First-principles data

InGaZnO₄ in a low-density amorphous state at 4.75 g/cm³, O atom (bonded to 2 In and 1 Ga; 3.90 Å from the defect) (the lower in coupling of 2 such) at interstitial H (charge -1; as H on metal; nearest metals Ga at 1.5 Å, In at 3.0 Å, Ga at 3.2 Å, Ga at 3.4 Å and Ga at 3.5 Å) by HSE06 on r2SCAN geometries (remark: such values missed their lab check; a learned potential made the glass; usually not the lowest form at this charge) -> ¹⁷O quadrupolar coupling constant C_Q -4.03 MHz